Calculated properties

vdW-DF-cx gives trigonal TiHfCN (space group P3m1) a volume of 11.0 Å³/atom.